Calculated properties

With r²SCAN, we obtain for the (001) surface of orthorhombic Sr3GeO in Pnma, #62 (7.1 Å film) an electron affinity of 1.77 eV.
With LDA, we obtain for the (010) surface of monoclinic SnAg5Se6 in C2/m, #12 (11.6 Å film) (remark: doubtful: it includes the strain energy of another functional's geometry) a surface energy of 0.64 J/m2.